At the LAK with a full core hole on r²SCAN geometries level, an O atom (neighbours Ga at 1.90 Å (which has 4 O), Ga at 1.98 Å (5 O), In at 2.20 Å (5 O), In at 2.23 Å (5 O); 2.24 Å from the defect) at an O vacancy (charge +2; the missing O was bonded to 3 In; nearest metals In at 1.9 Å, In at 2.3 Å, In at 2.3 Å, Ga at 3.0 Å and Ga at 3.5 Å) in amorphous InGaZnO4 (cooled at 3 K/ps) (remark: such values missed their lab check; a learned potential made the glass) shows a chemical shift of the O K absorption edge onset vs. the same atom with the defect absent of -0.01 eV and a defect-induced shift of the same atom's O K-edge absorption centroid of -0.39 eV.